{"compound": "low-density amorphous InGaZnO₄ (5.53 g/cm³)", "system": "O atom (bonded to 1 In and 3 Zn; to 2 In and 2 Zn without the defect; 2.81 Å from the defect) at an O vacancy (charge 0; the missing O was bonded to 3 In and 1 Ga; nearest metals In at 2.2 Å, Ga at 2.2 Å, In at 2.4 Å, In at 2.8 Å and In at 3.0 Å)", "method": "r²SCAN", "remark": "such values missed their lab check; a learned potential made the glass", "C_Q(¹⁷O) [MHz]": 3.33, "electric field gradient asymmetry parameter": 0.37}